First-principles data

| formula | space group | system | method | work function φ [eV] |
|---|---|---|---|---|
| Pt2SnBi | P-6m2 | (11-20) surface, 6.4 Å film | optB86b-vdW | 4.58 |